Calculated properties

According to hybrid DFT (HSE06), orthorhombic CoNi3Al4 (space group Pmmm, orthorhombic) has a N(E) within ~0.4 eV of EF of 0.298 states/eV per atom.
At the DFT-PBEsol level, a monoclinic AgCuNiSn(0 1 0) slab (space group P2_1/m, monoclinic) (4.3 Å thick film) shows a work function Φ of 4.42 eV.
According to hybrid DFT (HSE06), an orthorhombic Rh3CuZn2(0 1 0) slab (space group Cmmm, orthorhombic) (6.3 Å thick film) has a N(E) within ~0.2 eV of EF of 0.481 states/eV per atom.
At the DFT (r2SCAN) level, the (100) surface of Co2Pt2Ni7 (space group C2/m) (11.4 Å film) shows a work function Φ of 4.79 eV.
According to hybrid DFT (HSE06), a tetragonal IrPtGe4(1 1 0) slab (space group I4_1/amd, tetragonal) (4.2 Å thick film) has a calculated Eg of 0.00 eV.
According to DFT-PBEsol, a tetragonal ordered Ba0.75Ca0.25(1 1 0) slab (space group P4/mmm, tetragonal) (13.5 Å thick film) has a work function Φ of 2.49 eV.
At the DFT (r2SCAN) level, monoclinic Rb2HOBr (space group P2_1/m, monoclinic) shows a V/N of 26.4 Å³ per atom.
At the hybrid DFT (HSE06) level, a neutral P vacancy (V_P) (next to 4 Al) in orthorhombic GaAl4P2As3 (space group Imm2, orthorhombic) (simulation box of 30 atoms) (remark: doubtful: the moment doesn't fit the electron count, so bands are partly filled on this k-mesh) shows a calculated largest energy gap near the Fermi level of 0.972 eV, a calculated occupied-unoccupied gap of 0.000 eV, a total spin moment per cell of 0.516 μB and a maximum local spin moment of 0.025 μB.